{"compound": "interstitial C at the (114)[1-10] symmetric tilt grain boundary in C11b WSi2", "system": "one solute atom per 0.82 nm²", "method": "RPBE", "remark": "not checked against measurements", "ΔE_seg for the preferred segregation site, vs an interstitial site in bulk WSi2 (<0 = bound) [eV]": -2.64}